DFT results

crystal  symmetry  functional  remark  result
RaSnCl5F  Cm  r²SCAN+SOC  doubtful  orientationally averaged effective hole mass (harmonic average) 1.885 m₀
Ba2C3  Pnnm  DFT (PBEsol)  -  orientationally averaged effective hole mass (harmonic average) 1.001 m₀; VRH shear modulus G 16.11 GPa; E_Hill 43.84 GPa; Poisson's ratio (Hill) 0.360; speed of sound (longitudinal, polycrystalline) 4.015 km s⁻¹